First-principles data

1. the reaction Al(acac)I* → AlI* + acac* on Al-terminated Ni2Al3(10-11), acac: acetylacetonate: harmonic transition-state theory on RPBE//rev-vdW-DF2 log10 of the rate constant of the forward reaction in s⁻¹ at 200 °C 4.5, log10 of the rate constant of the forward reaction in s⁻¹ at 300 °C 6.1, log10 of the rate constant of the forward reaction in s⁻¹ at 400 °C 7.3, log10(k_rev/s⁻¹) at 300 °C, per site at unit coverages 3.2
2. (0001) plane of low quartz (α-SiO2) with a silanol number of 9.7 OH/nm² (all geminal), ordered monolayer of the aminosilane C11H19NSi (O-H* + R-SiMe2(NMe2) → O-SiMe2R* + HNMe2, R = benzyl): BEEF-vdW on rev-vdW-DF2 geometries (remark: not checked against measurements; a small difference, which magnifies errors) ΔE per added molecule (1.95 → 2.44 molecules/nm², ΔE < 0 favorable) -0.6 eV, ΔE per added molecule (2.44 → 3.25 molecules/nm², ΔE < 0 favorable) 1.8 eV
3. alpha-As2Se3, Ca at the As position (Ca_{As}), site 4e (3 × Se, mean bond length 2.42 Å): HSE06 hybrid DFT (remark: a charge may not be stable; not checked against measurements) (3+/+) transition level above the valence band 0.11 eV, (3+/+) transition level below the conduction band 1.93 eV
4. H loss from cyclo[C(CCH2)CHCHCHCH]* to the surface, giving cyclo[C(CCH2)CCHCHCH]* + H*, on Co/Si-terminated CoSi2(110): RPBE//rev-vdW-DF2 activation barrier relative to the adsorbed reactant 0.48 eV, TS energy vs. gas-phase reactant -0.75 eV
5. arsenic vacancy (V_As) close to the interface of gallium-terminated GaAs(001) with Al2O3, 4.7 Å into the GaAs from interface 1, the upper cation-terminated (001) face of GaAs against Al2O3, site bonded to 4 Ga: HSE06 hybrid DFT (remark: one site in one model; a metastable level; this method missed its lab check; includes rebonding) optical (vertical) defect level for charge 0 → -1, referenced to the valence band edge of GaAs 1.18 eV, structural relaxation energy after vertical charging, q = 0 to q = -1 0.52 eV, optical (vertical) defect level for charge -1 → 0, referenced to the valence band edge of GaAs 0.29 eV, structural relaxation energy after vertical charging, q = -1 to q = 0 0.38 eV, configuration coordinate displacement ΔQ for the 0/-1 transition 15.3 amu^½ Å
6. amorphous InGaZnO4 with 6.9 OH per nm², band of the symmetric C-H stretch of CH3 bonded to Al (2 modes per cell) at the reacting site before the step O-H* + O-AlMe2* → (O)2AlMe* + CH4 (earlier: AlMe3 monomer binds at O-H and loses Me as CH4), 1.2 nm² cell: rev-vdW-DF2 (remark: such values missed their lab check in r2SCAN+rVV10; one small patch, and a learned potential made the glass) mean harmonic wavenumber weighted by IR intensity 2902 cm-1
7. amorphous mixed oxide of indium, gallium and zinc in the atomic proportions 2:1:1, Ga atom (with a share of the trapped electrons; neighbours O at 1.90, 1.91 and 1.96 Å; nearest metal In at 2.80 Å; 1.46 Å from the defect) at an O vacancy holding one H (charge -1; as H on metal; the missing O was bonded to 1 In, 1 Ga and 1 Zn; nearest metals Ga at 1.5 Å, In at 1.8 Å, Zn at 2.1 Å, In at 3.6 Å and In at 3.6 Å): LAK on r2SCAN geometries (remark: such values missed their lab check; a learned potential made the glass; it may ionize in a larger cell; metals trap two of the electrons, and in HSE06 such forms are almost never as stable as charge +1) ⁷¹Ga quadrupolar coupling constant C_Q -22.4 MHz, electric field gradient asymmetry parameter 0.47
8. AbC–AbbA-stacked parallel van der Waals heterobilayer of GaSe-type AlSe on ZrS2, atomic planes listed from the bottom, A/B/C for anions, layers strained to share one in-plane unit cell: optB86b-vdW (remark: not checked against measurements) E_VBM − E_vac (top side) -5.996 eV, CBM energy referenced to the top-surface vacuum level -5.290 eV
9. amorphous mixed oxide of indium, gallium and zinc in the atomic proportions 1:1:2, O atom (bonded to 4 Zn; 3.16 Å from the defect) at interstitial H (charge -1; as a hydroxyl; nearest metals Zn at 2.4 Å, In at 2.6 Å, In at 2.7 Å, Ga at 2.9 Å and Zn at 2.9 Å): r2SCAN meta-GGA (remark: such values missed their lab check; a learned potential made the glass; it may ionize in a larger cell; metals trap two of the electrons, and in HSE06 such forms are almost never as stable as charge +1; includes a lasting rearrangement of the glass) ¹⁷O quadrupolar coupling constant C_Q -2.82 MHz, electric field gradient asymmetry parameter 0.75
10. clean Mo(110) + 1.2 F/nm², recoil ejection of MoF from the surface, kick along the outward normal to the group MoF as a whole with ligands that it shared with its neighbours, which has 10 Mo-Mo and 2 F-Mo bonds to the surface and whose Mo lies 1.48 Å below the highest atom, 0.84 nm² cell at 0 K: r2SCAN molecular dynamics (remark: not checked against measurements) kinetic energy left in the outward centre-of-mass motion of MoF once free of the surface, estimated for a recoil of 9.008 eV 0.18 eV, kinetic energy left in the outward centre-of-mass motion of MoF once free of the surface, estimated for a recoil of 12.39 eV 3.67 eV
11. amorphous mixed oxide of indium, gallium and zinc in the atomic proportions 4:2:3, In atom (neighbours O at 2.02, 2.15, 2.15, 2.23 and 2.37 Å; nearest metal Zn at 2.96 Å; 2.27 Å from the defect) at an O vacancy with one H 3.5 Å away (charge 0; as H on metal; the missing O was bonded to 1 In, 1 Ga and 2 Zn; the metals nearest to the vacant site are In at 1.7 Å, In at 2.2 Å, In at 2.3 Å, Zn at 2.9 Å and Ga at 3.4 Å): LAK on r2SCAN geometries (remark: a learned potential made the glass; this form is never the stable one in HSE06) site-projected s spin magnetisation (PAW sphere) 0.017 electrons, p-projected spin density integrated over the atomic PAW sphere 0.029 electrons, d contribution to the atomic spin moment inside the PAW sphere 0.010 electrons
12. monoclinic ZrO2 (P2_1/c), Ni at the Zr position (Ni_{Zr}), charge -2, spin 1, about C1 symmetry, nucleus: O with 2 Zr at 2.00 to 2.03 Å and 1 Ni at 2.04 Å, 2.04 Å from the atom with the most spin: DD-PBE0 on HSE06 geometries isotropic ¹⁷O hyperfine constant A_iso -19.9 MHz, electron–nuclear dipolar coupling constant T for ¹⁷O (A∥ = A_iso + 2T) -5.78 MHz, e²qQ/h for ¹⁷O -0.93 MHz, spin-up minus spin-down electron count in the atom's Voronoi cell 0.058 electrons